At the rev-vdW-DF2//r2SCAN+rVV10 level, the reaction Hf(OtBu)4 → Hf(OtBu)3* + OtBu* (Hf(OtBu)4 = tetrakis(tert-butoxo)hafnium) at a full inhibitor layer of aniline (bound by aniline → C6H6N* + ½ H2; 1.9 per nm²) on bare Ru(0001) (1.57 nm² cell) (remark: not checked against measurements) shows an apparent barrier (transition state vs. separated reactants) of -0.15 eV, a reaction barrier from the adsorbed state of 0.77 eV, a ΔE_TS, inhibited minus uninhibited surface, each at its best site of 1.51 eV and a reaction energy with the products still adsorbed, referenced to the separated reactants of -0.53 eV.